| Crystal | Space group | Case | Theory | Result | experiment |
|---|---|---|---|---|---|
| Li2V5F12 | #12 | - | r2SCAN+rVV10 | formation energy -3.06 eV per atom | - |
| CsAg2ICl2 | #11 | - | r2SCAN+rVV10 | density 4.86 g/cm³; energy above competing phases 5 meV/atom; cohesive energy 2.96 eV/atom | - |
| KVI3 | #70 | - | r2SCAN+U+rVV10 | density 4.06 g/cm³; energy above competing phases 84 meV/atom | - |
| manganese(II) oxide | #194 | - | r2SCAN | density 5.47 g/cm³; energy above competing phases 50 meV/atom; cohesive energy 4.89 eV/atom | MnO (Fm-3m): density 5.37 g/cm³ (296 K), cohesive energy 918.8 kJ/mol (atomization enthalpy from thermochemical formation enthalpies) |
| Sm4O4BrCl3 | #99 | - | PBE | volume 18.9 Å³ per atom | - |
| MgMnO2 | #166 | double counting: following, kelvin: 600 | PBEsol+DMFT at 600 K | magnetic ions' share of the states at the poorer edge of the gap by DMFT, taken as 0 if there is no gap or a wide band sets it 0.0 %; mean lasting moment of the Mn atoms by DMFT 4.8 μB | - |
| LaHI2 | #194 | - | r2SCAN | electronic permittivity by r2SCAN 4.88 | - |
| C15 LuNi2 | - | - | r2SCAN | calculated band gap 0.00 eV | - |